When Tl2CaF4 [I4/mmm] is calculated with HSE06, the computed band gap is 4.3 eV.
When rhombohedral Zr6N [#148] is calculated with r2SCAN, the computed band gap is 0.0 eV.
We ran phonons alone in r2SCAN, at 300 K on HfGeTe [P4/nmm] and found that its electron mean free path λ at 300 K (r2SCAN) is 18.1 nm.
We ran r2SCAN on rhombohedral Th2BP [#166] and found that its ρ is 8.82 g/cm3, its formation energy with respect to competing phases is 173 meV per atom, its crystal binding energy relative to isolated atoms is 6.27 eV atom⁻¹ and its density of states at the Fermi level is 0.33 per eV per atom.
When CsAuF3 [I4/mmm] is calculated with r2SCAN+rVV10, the E_form is -1.9 eV atom⁻¹.
When orthorhombic BeCH4I2 [#40] is calculated with r2SCAN+D3, the ρ is 3.03 g/cm3 and the formation energy with respect to competing phases is 10 meV per atom.
When La3InC [Pm-3m] is calculated with r2SCAN, the ρ is 6.20 g/cm3, the formation energy with respect to competing phases is 10 meV per atom and the density of states at the Fermi level is 0.54 per eV per atom.
We ran a learned potential, quasi-harmonic to first order, on a structure that the potential relaxed and DFT didn't on Ni4BeB4 [Immm] and found that its direction-averaged linear CTE at 300 K (MLIP) is 9.3 ppm/°C, its average coefficient of linear thermal expansion between 300 and 1000 K from a machine-learned interatomic potential is 11.1 ppm/°C, its mean Grüneisen constant at 300 K using a machine-learned force field is 1.62, its thermal pressure coefficient αK_T at 300 K (MLIP) is 6.15 MPa/K, its MLIP-predicted coefficient of thermal expansion α_a at 300 K is 9.9 ppm/°C and its coefficient of thermal expansion in the b direction at 300 K calculated with a machine learning interatomic potential is 14.6 ppm/°C.